Computed values

ZB GaAs, substitutional Be impurity at the Ga site complexed with an As vacancy, total magnetic moment 0 μB for q = 0 and 1 μB for q = -1, metastable configuration at q = 0 | HISS (remark: one charge is never the lowest (negative U)) | ΔQ (0/-1): 4.96 amu^½ Å | ΔR$_{max}$ between charge states 0 and -1: 0.55 Å
In_i in amorphous La$_{2}$Si$_{2}$O$_{7}$, net charge +2, Fermi energy at midgap, cell average over ground-state sites | r2SCAN+rVV10 on r2SCAN geometries (remark: not checked against measurements; a learned potential made the glass) | heat of solution relative to bulk In: 0.68 eV | dissolution energy with respect to a free In atom: -1.97 eV
α-cristobalite-type SiO$_{2}$(101) with a surface OCH$_{3}$ concentration of 4.9 × 10¹⁸ m⁻², C atom (in CH3; bonded to 3 H, and to C of the surface) of reacted GaMe3 (split into C2H6Ga (on O) and C2H6 (with CH3 from the slab, with no bond to the surface)), surface coverage 0.61 nm⁻² | HSE06 ΔSCF on r2SCAN+rVV10 geometries (remark: not checked against measurements; other products may be lower) | chemical shift ΔE$_{b}$ of the C 1s core level relative to C with 3 H and one Ga as bonded neighbours in an isolated Ga(CH3)3 molecule: -0.21 eV
substitutional CH$_{3}$ on the Te site in a freestanding 2H-MoTe$_{2}$ monolayer | rev-vdW-DF2 (remark: the same atoms are lower as another defect; such values missed their lab check) | (0/+) CTL above the VBM: 0.58 eV | (0/+) CTL below the CBM: 0.53 eV | (+1/0) charge transition level relative to the vacuum level: -4.50 eV | (-/0) CTL above the VBM: 1.23 eV | (-/0) CTL below the CBM: -0.13 eV | (0/-1) charge transition level relative to the vacuum level: -3.85 eV
MoSi$_{2}$ [I4/mmm], brittle cleavage along a (001) sheet of V solutes occupying Mo lattice sites, C11b structure with 2.44 V atoms per nm² (equivalently 1 per 4 2D primitive cells), neutral cell, separation between planes 1.33 Å apart, both cleavage faces terminated by Si | DFT-r2SCAN | unrelaxed separation energy at an opening displacement of 2.2 Å: 4.620 J/m² | unrelaxed W$_{sep}$ at large separation: 4.980 J/m²
Mo/o-HfO$_{2}$/Mo stack in short circuit ((001)-oriented Pca2_1 film, (110)-oriented metal), 8 cation planes thick, bcc Mo strained to fit the film, abrupt single-domain model, polarization counted from cubic fluorite, with 1/2 H added for each outermost cation at its top interface, polarized toward the top interface | HSE06 band edges on the r2SCAN+rVV10 line-up (remark: this method missed its lab check) | E$_{C}$ − E$_{F}$ at the interface that the polarisation points away from: 2.36 eV | electron Schottky barrier height with polarization pointing toward the interface: 2.68 eV | depth of the valence-band maximum below the electrode Fermi level (P away from the interface): 3.79 eV | Schottky barrier for holes Φ$_{Bp}$ (P toward the contact): 3.47 eV
O vacancy with 2 N in place of 2 O beside it near the interface of amorphous HfO2 on monolayer WS2, 1.1 Å into the a-HfO$_{2}$ from interface 1 | HSE06+D3(BJ) (remark: one site in one model) | M$_{tot}$ (spin) for charge state +1: 1 μ_B | Hirshfeld spin on the main spin-bearing atom, N, q = +1: 0.72 μ_B
GaAl$_{3}$P$_{4}$ [P$\bar{4}$3m], interstitial Zn, ordered phase of the alloy | r2SCAN with HSE06 band edges (remark: a further charge may be stable; a lower state may be missing) | highest stable charge state: 2 e
amorphous In-Ga-Zn-O (In:Ga:Zn = 5:1:6), O atom (bonded to 2 In and 2 Zn; 3.61 Å from the defect) at interstitial H (charge +1; as a hydroxyl; nearest metals Zn at 2.4 Å, Ga at 2.5 Å, In at 2.7 Å, In at 2.7 Å and In at 3.0 Å) | DFT-r2SCAN (remark: not checked against measurements; a learned potential made the glass; includes a lasting rearrangement of the glass; without the cell's charged background, about 0.2 eV higher per unit of positive charge; with the core hole its sign may differ) | O 1s BE shift (initial state only) vs. mean O BE of the defect-free film: -0.17 eV | ΔE$_{B}$(O 1s, initial state) with respect to the same site in the defect-free cell: 0.01 eV
amorphous HfO$_{2}$ surface at a coverage of 6.7 F atoms per nm², Cl atom (bonded to Ti, and to Hf of the surface) of intact adsorbed TiCl4, surface coverage 0.84 nm⁻² | PBEsol ΔSCF on r2SCAN+rVV10 geometries (remark: its lab check passed, but had no case like this; one small patch, and a learned potential made the glass; the surface is metastable, as it has a lower form; a bond of the surface opens) | Cl 2p3/2 core-level binding energy (CLBE, from the surface's pre-adsorption vacuum level, aligned to one measured peak): 204.30 eV
S diffusion along the coincidence interface of Cu(111) with Ta-terminated WC-type TaN(0001), matched at 4:3 surface cells, rotated by 30°, TaN strained by -0.6% and -0.6% | DFT-PBEsol (remark: the same calculation in r2SCAN missed its lab check; an idealized interface; may depend on the cell's width) | activation energy for migration of the S–vacancy pair on Cu sites along [$\bar{1}$01]: 0.67 eV | activation energy for migration of the S–vacancy pair on Cu sites along [1$\bar{2}$1]: 0.67 eV
hydroxylated wurtzite ZnO(0001) surface with 5.6 OH per nm² in bridge sites, Cl atom (bonded to Zn of the surface) of the adsorbed product of the step O-SnCl3* + H2O → O-SnCl2(OH)* + HCl (earlier: SnCl4 binds at O-H and loses Cl as HCl), surface coverage 0.92 nm⁻² | PBEsol ΔSCF on r2SCAN+rVV10 geometries (remark: not checked against measurements; the slab has an unscreened polarization field; the product may have lower forms) | Cl 2p3/2 core-level shift (CLS) from the line of Cl bound to Sn in gas-phase SnCl$_{4}$: -4.77 eV
4H-SiC [P6$_{3}$mc], substitutional N impurity at the C site complexed with a substitutional S impurity at the C site, 4H polytype, charge 0, spin 1/2, on the hexagonal site of C and the quasi-cubic site of C, about Cs symmetry, nucleus: C with 4 Si at 1.84 to 1.89 Å, 1.84 Å from the atom with the most spin | r2SCAN on HSE06 geometries (remark: probably depends on the cell's size) | spin density integrated over the atom's Voronoi cell: 0.031 electrons
monoclinic (P21/c) Hf0.75Zr0.25O2 with Ca on 3.12% of the cation sites and compensating vacancies on 1.56% of the O sites, stress-free, one quasi-random Hf23Zr8CaO63 cell | DFT-PBEsol | mean static relative permittivity at constant strain: 18.6 | smallest principal component of the clamped static dielectric tensor: 15.5 | intermediate principal value of the clamped static dielectric tensor: 19.4 | maximum principal static dielectric constant, strain-clamped: 21.0
clean (0001) surface of cobalt, surface Co atom (bonded to 9 Co, and to O of the adsorbate; 0.2 Å above the adsorbate-free surface's top heavy atom) beside intact adsorbed BuOH, surface coverage 1.19 nm⁻² | r2SCAN on r2SCAN+rVV10 geometries | ground-state Bader charge of Co: 0.17 e | final-state Bader charge of Co, including the core-hole charge: 0.05 e | ground-state local spin moment of Co: 1.87 μ_B | on-site spin magnetic moment μ$_{s}$ of Co (XPS final state, with core hole): 0.57 μ_B
the transition state of the gas-phase protolysis Co(EtCp)2 + HCl → Co(EtCp)Cl + EtCpH, doublet path, step 2 of 2; EtCpH: 1-ethylcyclopentadiene | ωB97X-D3(BJ) | hydrogen–carbon distance for the bond that the reaction forms: 1.11 Å | H–C Mayer BO (bond made in the reaction): 0.84